Crystal  Symmetry  Theory  Bulk modulus [GPa]
Ba₄CsCuNb₄O₂₀Ta₂  Pm  r2SCAN meta-GGA  73
BiAl(BO3)2  R-3c  r2SCAN meta-GGA  171